Computed values

Ta$_{2}$NbRu$_{6}$Pt$_{3}$ (space group C2/m), at a pressure of 4 GPa by DFT (PBEsol) (remark: without LO-TO splitting) -> highest-frequency Γ mode without LO–TO splitting 244 1/cm
YScIn$_{2}$N$_{4}$ (space group R$\bar{3}$m) by DFT (PBEsol) (remark: without LO-TO splitting) -> highest-frequency Γ mode without LO–TO splitting 579 1/cm